First-principles data

| Crystal | System | Functional | Remark | Result |
|---|---|---|---|---|
| Cu atom inserted into amorphous Zr₂Al₂O₇ | charge q = +1, EF − E_VBM = Eg/2, mean of the per-cell minimum-energy sites | r2SCAN+rVV10 on r2SCAN geometries | not checked against measurements; a learned potential made the glass; the glass settled further in some cells | dissolution energy relative to bulk Cu 1.04 eV; solution energy with a gas-phase Cu atom as reference -3.09 eV |
| iridium interstitial in hydrogenated silicon nitride glass (SiN:H), 20 at.% hydrogen | charge state 0, averaged over the lowest-energy site in each cell | r2SCAN | not checked against measurements; the glass is a bond-switching model | dissolution energy relative to bulk Ir 1.58 eV; solution energy with a gas-phase Ir atom as reference -5.53 eV |